Simulation summary

compound & symmetry & method & remark & total magnetic moment per atom [Bohr magnetons per atom] \\
\hline
Cr2Mn3SiC & Fd-3m & r2SCAN & - & 0.37 \\
alpha-Zn2V2O7 & C2/c & r2SCAN & - & 0.00 \\
MoSn3As6 & Cmmm & r²SCAN+rVV10 & - & 0.00 \\
Cu$_2$ZrGeO$_6$ & Ibca & r2SCAN & - & 0.00 \\
BiNi$_2$AlO$_6$ & Pna2$_1$ & r²SCAN+U+rVV10 & - & 0.00 \\
NiIrCl$_5$ & Immm & r²SCAN+U+rVV10 & - & 0.05 \\
Ba$_3$Zn$_3$N$_4$ & Pmmn & r2SCAN & - & 0.00 \\
Y$_2$MoFe$_3$ & P6$_3$/mmc & PBEsol & - & 0.00 \\
Co$_4$Rh$_5$Pt & Amm2 & r2SCAN & - & 1.26 \\
Li2Fe3Al3Zr2Ti2O18 & P321 & r2SCAN & - & 0.00 \\
Cs$_3$MoF$_8$ & I-42m & r²SCAN+U+rVV10 & the magnetic order is undecided & 0.08 \\
Ni2CoMoO6 & P-1 & r²SCAN+U & - & 0.00 \\
ScZn$_2$Ge$_3$ & P6/mmm & r2SCAN & - & 0.00 \\
Co2Ni & Cmcm & r2SCAN & - & 1.43 \\
LiV6OF23 & P1 & r²SCAN+U+rVV10 & the magnetic order is undecided & 0.06 \\
HfTaMoSe6 & P-1 & r²SCAN+rVV10 & - & 0.00 \\
Hf$_3$PtC$_2$ & P6$_3$/mmc & r2SCAN & - & 0.00 \\
AgNiPS$_4$ & P1 & r²SCAN+rVV10 & - & 0.00 \\
hexagonal NiTe & - & r2SCAN & the magnetic order is undecided & 0.00 \\
NbCoPd$_7$ & Imm2 & r2SCAN & the magnetic order is undecided & 0.00 \\
Sc$_3$Co$_4$Pd$_2$In$_3$ & P-3m1 & r2SCAN & - & 0.00 \\
HfSnF$_6$ & R-3 & r2SCAN & - & 0.00 \\
SiO$_2$ & Pn-3m & r2SCAN & - & 0.00 \\
LiUVO6 & P21/c & r2SCAN & - & 0.00 \\